Calculated properties

HISS predicts that Zr5Pb3Sb in P63/mcm has a density of states N(E) averaged over approximately E_F ± 0.4 eV of 0.359 states/eV per atom.